Q: What does DFT-PBEsol give for Cd2HgMgS4 (space group Pmm2)?
A: The incompressibility is 60 GPa.

Q: What does DFT-PBEsol give for the tantalum titanium hafnium silicide TaTiHf₄Si₄ (space group P4/m, No. 83)?
A: The incompressibility is 164 GPa.

Q: What does DFT-PBEsol give for Mg₄SbPN₆ (space group Cm, No. 8)?
A: The incompressibility is 135 GPa.

Q: What does MACE-MPA-0+D3(BJ) (machine-learned potential) give for ThLiNSe (space group R-3m, No. 166)?
A: The incompressibility is 91 GPa.